Calculated properties

[DFT (r2SCAN)] AgYF4 (#143): energy of formation = -3.38 eV/atom